First-principles data

Si-alloyed polar Pca2₁ HfO2 with Si on 6.25% of cation sites, film orientation (111), -2% biaxial strain, Hf30Si2O64 simulation cell, one quasi-random structure
functional: r2SCAN+rVV10
volume per cation: 32.28 Å^3
mean polar shift of the anions from ideal fluorite positions: 0.231 Å
average in-plane stress (positive = tensile, negative = compressive): -7.9 GPa

Co-substituted polar orthorhombic ZrO2 with Co on 9.38% of cation sites and 4.69% of the O sites vacant to compensate it, 0 GPa, Zr29Co3O61 quasirandom supercell, single configuration
functional: r2SCAN+rVV10
volume per cation: 33.76 Å^3
mean polar shift of the anions from ideal fluorite positions: 0.205 Å
M_tot per cell (spin only, FM start): 9 μ_B

wurtzite Al0.67Sc0.33N with 2.08% Mg and 2.08% Hf on the cation sublattice, zero stress, single Al30Sc16HfMgN48 SQS, lowest-energy unconstrained switching path found, 48 f.u. reversed
functional: r2SCAN+rVV10
VTS per cation: 22.08 Å^3
axial ratio c/a at the transition state: 1.251
theoretical E_gap (at the transition state): 1.97 eV

wurtzite Al0.83Sc0.17N with 8.33% La on the cation sublattice, fully relaxed, one Al36Sc8La4N48 SQS, uniform switching through the layered hexagonal (P6_3/mmc) structure
functional: r2SCAN+rVV10
VTS per cation: 22.42 Å^3
axial ratio c/a at the transition state: 1.258
theoretical E_gap (at the transition state): 1.93 eV

Ti-alloyed polar Pca2₁ Hf0.5Zr0.5O2 with Ti on 25% of cation sites, zero stress, single Hf12Zr12Ti8O64 SQS, lowest-energy unconstrained switching path found, 32 f.u. reversed
functional: r2SCAN+rVV10
remark: the saddle is unconfirmed
VTS per cation: 34.03 Å^3
theoretical E_gap (at the transition state): 3.52 eV

polar orthorhombic (Pca21) HfO2, clamped to the polar phase's (011) plane at +1% biaxial strain, in its own lowest orientation
functional: r2SCAN+rVV10
volume per cation: 33.49 Å^3
average in-plane stress (positive = tensile, negative = compressive): 3.9 GPa

zinc blende AlN with Gd on 33.3% of the cation sites, stress-free, one quasi-random Al32Gd16N48 cell
functional: r2SCAN+rVV10
volume per cation: 25.45 Å^3

La-substituted polar orthorhombic Hf0.5Zr0.5O2 with La on 6.25% of cation sites and 1.56% of the O sites vacant to compensate it, biaxially strained (0%) (111) film, single Hf15Zr15La2O63 SQS, coherent polarization reversal, O-crossing path through Pbcm (cation planes traversed)
functional: r2SCAN+rVV10
VTS per cation: 33.66 Å^3
theoretical E_gap (at the transition state): 4.03 eV

tetragonal (P42/nmc) HfO2:Ga with Ga at a cation-site fraction of 18.8% and compensating V_O at an O-site fraction of 4.69%, 0 GPa, Hf26Ga6O61 quasirandom supercell, single configuration
functional: r2SCAN+rVV10
remark: the tetragonal cell is distorted, and is tetragonal only on average
volume per cation: 32.69 Å^3

polar orthorhombic (Pca21) Hf0.5Zr0.5O2 with Al on 3.12% of the cation sites and Ta on 3.12% of the cation sites, stress-free, one quasi-random Hf15Zr15AlTaO64 cell, uniform polarization reversal with the polar and spacer layers swapping roles
functional: r2SCAN+rVV10
remark: another path to the same state is lower
VTS per cation: 35.38 Å^3
theoretical E_gap (at the transition state): 4.61 eV

wurtzite Ga0.75Sc0.25N with 16.7% Lu on the cation sublattice, 0 GPa, Ga28Sc12Lu8N48 quasirandom supercell, single configuration
functional: r2SCAN+rVV10
volume per cation: 25.50 Å^3
lattice constant ratio (c/a): 1.538
u_avg (wurtzite internal parameter): 0.3934

Al-substituted polar orthorhombic Hf0.5Zr0.5O2 with Al on 6.25% of cation sites and 1.56% of the O sites vacant to compensate it, uniform switching through the tetragonal structure, (111) film, ε_biax = 0%, one quasirandom Hf15Zr15Al2O63 cell
functional: r2SCAN+rVV10
remark: the tetragonal structure is distorted
VTS per cation: 33.61 Å^3
theoretical E_gap (at the transition state): 4.06 eV

monoclinic (P21/c) ZrO2 with Ba on 3.12% of the cation sites and compensating vacancies on 1.56% of the O sites, clamped to the polar phase's (111) plane at +2% biaxial strain, in its own lowest orientation, one quasi-random Zr31BaO63 cell
functional: r2SCAN+rVV10
volume per cation: 34.25 Å^3
average in-plane stress (positive = tensile, negative = compressive): -1.7 GPa

Ce-doped o-ZrO2 (Pca2₁) at 12.5% of the cation sites, with the dopants layered in successive adjacent cation planes perpendicular to a, Zr28Ce4O64 simulation cell under stress-free conditions, homogeneous 180° switching with the roles of the ferroelectric and spacer layers reversed
functional: r2SCAN+rVV10
VTS per cation: 34.84 Å^3
theoretical E_gap (at the transition state): 2.48 eV

Al-substituted polar orthorhombic HfO2 with Al on 6.25% of cation sites and 1.56% of the O sites vacant to compensate it, uniform switching through the tetragonal structure, (111) film, ε_biax = 0%, one quasirandom Hf30Al2O63 cell
functional: r2SCAN+rVV10
remark: the tetragonal structure is distorted
VTS per cation: 33.42 Å^3
theoretical E_gap (at the transition state): 4.29 eV

wurtzite AlN with Sc on 41.7% of the cation sites, (0001) film at +2% biaxial strain, one quasi-random Al28Sc20N48 cell, uniform polarization reversal through the layered hexagonal structure
functional: r2SCAN+rVV10
VTS per cation: 21.72 Å^3
axial ratio c/a at the transition state: 1.306
theoretical E_gap (at the transition state): 1.57 eV

polar orthorhombic (Pca21) Hf0.5Zr0.5O2 with Sc on 6.25% of the cation sites and compensating vacancies on 1.56% of the O sites, (001) film at +2% biaxial strain, one quasi-random Hf15Zr15Sc2O63 cell, uniform polarization reversal through the tetragonal structure
functional: r2SCAN+rVV10
remark: the tetragonal structure is distorted
VTS per cation: 34.72 Å^3
theoretical E_gap (at the transition state): 4.53 eV

polar orthorhombic (Pca21) ZrO2 with Mg on 3.12% of the cation sites and compensating vacancies on 1.56% of the O sites, (111) film at 0% biaxial strain, one quasi-random Zr31MgO63 cell, uniform polarization reversal with the polar and spacer layers swapping roles
functional: r2SCAN+rVV10
VTS per cation: 33.98 Å^3
theoretical E_gap (at the transition state): 4.25 eV

Mg-Ta co-doped h-BN-like AlN (16.7% Mg, 8.33% Ta of cation sites), constrained to be planar, on a wurtzite-phase (0001) template at -3% epitaxial strain, single quasirandom Al36Mg8Ta4N48 supercell
functional: r2SCAN+rVV10
volume per cation: 19.12 Å^3
lattice constant ratio (c/a): 1.505
average in-plane stress (positive = tensile, negative = compressive): -51.3 GPa

wurtzite AlN with 8.33% Mg and 8.33% Ti on the cation sublattice, 0 GPa, Al40Mg4Ti4N48 quasirandom supercell, single configuration
functional: r2SCAN+rVV10
volume per cation: 21.35 Å^3
lattice constant ratio (c/a): 1.582
u_avg (wurtzite internal parameter): 0.3849

polar orthorhombic (Pca21) ZrO2 with Gd on 6.25% of the cation sites and compensating vacancies on 1.56% of the O sites, (001) film at +2% biaxial strain, one quasi-random Zr30Gd2O63 cell
functional: r2SCAN+rVV10
volume per cation: 35.36 Å^3
mean polar shift of the anions from ideal fluorite positions: 0.243 Å
average in-plane stress (positive = tensile, negative = compressive): 7.7 GPa

Gd-doped rocksalt Al0.75Sc0.25N with 8.33% of the cation sites substituted, 0 GPa, Al32Sc12Gd4N48 quasirandom supercell, single configuration
functional: r2SCAN+rVV10
volume per cation: 19.52 Å^3

polar orthorhombic ZrO2 whose cation sites are 6.25% Al and 3.12% Ge, with 1.56% of the O sites vacant to compensate, zero stress, single Zr29Al2GeO63 SQS, lowest-energy unconstrained switching path found, 32 f.u. reversed
functional: r2SCAN+rVV10
remark: the polar phase is strongly distorted
VTS per cation: 33.24 Å^3
theoretical E_gap (at the transition state): 3.68 eV

wurtzite AlN with 12.5% Mg and 12.5% Hf on the cation sublattice, zero stress, single Al36Mg6Hf6N48 SQS, lowest-energy unconstrained switching path found, 48 f.u. reversed
functional: r2SCAN+rVV10
VTS per cation: 22.61 Å^3
axial ratio c/a at the transition state: 1.566
theoretical E_gap (at the transition state): 2.89 eV